First-principles data

Formula; Case; Functional; Remark; Result
WB2(0001) on InNbO4(110); -; r2SCAN+rVV10; this method failed a lab check: work of separation; work of separation 2.57 J/m²
Pb/6H-SiC(0001) stack; -; r²SCAN; -; interface energy 1.95 J/m²
Si→In substitution at the TiN(001)/Si(001) junction interface; 1.35×10¹⁴ per cm²; HSE; "a coarse k-mesh; an idealized interface; the same calculation in r2SCAN failed its lab check"; shift of the electron barrier (doped less clean) 0.13 eV
La2O2Te(102) on Sb2Te3(0001); -; r2SCAN+rVV10; -; "work of separation 0.39 J/m²; shortest distance across 3.52 Å; interface dipole -0.76 eV"
amorphous Tm2O3 on 4H-SiC; -; r²SCAN; a learned potential made the glass; "insulator density 8.942 g/cm³; insulator's optical permittivity 3.737"
PdSn3/AlGaN2(0001) stack; -; r²SCAN; -; interface energy 1.31 J/m²
V2O5(001) on hexagonal CdS(10-10); -; r2SCAN+rVV10; -; "work of separation 0.25 J/m²; shortest distance across 2.33 Å; interface dipole 0.90 eV"
In0.5625Al0.4375As0.6875Sb0.3125/GaSb heterojunction, pseudomorphic on GaSb(110); -; HSE06 + SOC; -; "electron barrier from the first layer into the second 0.355 eV; hole barrier from the first layer into the second -0.544 eV; calculated first layer's gap 0.782 eV; calculated second layer's gap 0.593 eV"
InSbS3(001) on NaHF2(11-20); -; r2SCAN+rVV10; -; "work of separation 0.17 J/m²; shortest distance across 2.70 Å; interface dipole 0.25 eV"
V5Si3 on Si(110); -; r2SCAN with HSE06 band edges; this method failed its lab check; "electron barrier 0.54 eV; hole barrier 0.58 eV"
YPt3(110) on AlInN2(100) [wurtzite (11-20)]; -; r2SCAN+rVV10; this method failed a lab check: work of separation; work of separation 2.63 J/m²
P4/nmm LaOBr(001) on P63/mmc Ru(10-10); -; r2SCAN+rVV10; this method missed its lab check; static permittivity of the film along the normal 11.1
HfIr3/InAlAs2(001) stack; -; r²SCAN; -; interface energy 0.82 J/m²
Pd2Ge/AlGaN2(0001) stack; -; r²SCAN; -; interface energy 1.84 J/m²
a-Ti0.8Ga0.2O1.63N0.18 gate dielectric on GaN; -; dielectric-dependent PBE0; a learned potential made the glass; calculated insulator gap 4.301 eV
W(110)–LaGaO3(120) interface; -; r2SCAN+rVV10; the interface didn't stay intact; spacing 1.29 Å